When the ligand transfer F* + Zn(C2H5)2 → C2H5* + ZnF(C2H5), which hands C2H5 to a top Al atom (originally bonded to 5 F) on non-crystalline AlF₃ (1.39 nm² surface cell) is calculated with HSE06-D3(BJ)//r²SCAN+rVV10 (remark: not checked against measurements; one site of one small amorphous model), the energy of the deepest minimum found relative to the separated reactants is -1.43 eV and the reaction energy from the strongest-bound state located to the separated products is 2.07 eV.
We ran r²SCAN+rVV10 on the ligand transfer F* + Sn(acac)2 → acac* + SnF(acac), which hands acac to the added Hf atom (originally bonded to 6 F) on HfF₄(100) carrying one additional HfF₄ formula unit (1.52 nm² surface cell) (remark: not checked against measurements) and found that its energy of the deepest minimum found relative to the separated reactants is -3.13 eV and its reaction energy from the strongest-bound state located to the separated products is 2.05 eV.
We ran r²SCAN+rVV10 on the ligand transfer F* + SiCl4 → Cl* + SiFCl3, which hands Cl to a top Zn atom (originally bonded to 5 F) on ZnF2(110) (1.65 nm² cell) (remark: not checked against measurements) and found that its energy of the deepest minimum found relative to the separated reactants is -1.69 eV and its reaction energy from the strongest-bound state located to the separated products is 0.89 eV.
We ran r²SCAN+rVV10 on the ligand transfer F* + GeCl4 → Cl* + GeFCl3, which hands Cl to a top Al atom (originally bonded to 2 O and 2 F) on fluorinated (0001)-oriented alpha-phase Al₂O₃, fluorine areal density 10.2×10¹⁴ cm⁻² (1.37 nm² surface cell) (remark: not checked against measurements; the starting site has a lower form) and found that its energy of the deepest minimum found relative to the separated reactants is -0.66 eV and its reaction energy from the strongest-bound state located to the separated products is 0.94 eV.
When the ligand transfer F* + SiCl2(CH3)2 → Cl* + SiFCl(CH3)2, which hands Cl to the added Ga atom (originally bonded to 6 F) on GaF3(01-12) with one added GaF3 unit (2.01 nm² cell) is calculated with r²SCAN+rVV10 (remark: not checked against measurements), the energy of the deepest minimum found relative to the separated reactants is -2.14 eV.
When the ligand transfer F* + HCl → Cl* + HF, which hands Cl to a top La atom (originally bonded to 9 F) on LaF₃(0001) (1.33 nm² surface cell) is calculated with ωB97M-V//r²SCAN+rVV10 (remark: not checked against measurements), the energy of the deepest minimum found relative to the separated reactants is -0.97 eV and the reaction energy from the strongest-bound state located to the separated products is 0.75 eV.
We ran rev-vdW-DF2//r²SCAN+rVV10 on the ligand transfer F* + Zn(acac)2 → acac* + ZnF(acac), which hands acac to a top Zn atom (originally bonded to 4 F and 1 O) on fluorinated wurtzite ZnO(10-10), with 11.9 F per nm² (1.34 nm² cell) (remark: not checked against measurements; the surface is metastable, as it has a lower form) and found that its energy of the deepest minimum found relative to the separated reactants is -1.46 eV and its reaction energy from the strongest-bound state located to the separated products is 1.65 eV.
When the ligand transfer F* + HBr → Br* + HF, which hands Br to the added Zr atom (originally bonded to 6 F) on β-ZrF₄(100) + 1 ZrF₄ unit (1.54 nm² surface cell) is calculated with rev-vdW-DF2//r²SCAN+rVV10 (remark: not checked against measurements), the energy of the deepest minimum found relative to the separated reactants is -0.46 eV and the reaction energy from the strongest-bound state located to the separated products is 0.76 eV.
When the ligand transfer F* + HI → I* + HF, which hands I to a top In atom (originally bonded to 6 F) on InF₃(011̄2) (1.17 nm² surface cell) is calculated with HSE06-D3(BJ)//r²SCAN+rVV10 (remark: not checked against measurements), the energy of the deepest minimum found relative to the separated reactants is -1.90 eV and the reaction energy from the strongest-bound state located to the separated products is 1.08 eV.
We ran RPBE//r²SCAN+rVV10 on the ligand transfer Cl* + Sn(acac)2 → acac* + SnCl(acac), which hands acac to a top La atom (originally bonded to 8 Cl) on LaCl₃(101̄0) (1.96 nm² surface cell) (remark: not checked against measurements) and found that its energy of the deepest minimum found relative to the separated reactants is -0.45 eV and its reaction energy from the strongest-bound state located to the separated products is 0.04 eV.